Computed values

[PBE+D3(BJ)] Ga₃InSe₃S (#156), ε_biax = -2% in the (0001) plane (remark: without LO-TO splitting): highest zone-center phonon frequency = 326 cm-1
[EAM (force field)] PtAl₂ (platinum dialuminide) (#164) (remark: doubtful: it relaxed to a cell whose proportions differ from the given one's by over 8%; without LO-TO splitting): highest zone-center phonon frequency = 297 cm-1
[PET-OMat-S (machine-learned potential)] CuFe (#166) (remark: without LO-TO splitting): highest zone-center phonon frequency = 269 cm-1
[PET-OMat-S (machine-learned potential)] Co₂CdMgO₄ (#6) (remark: not the ground state; without LO-TO splitting): highest zone-center phonon frequency = 516 cm-1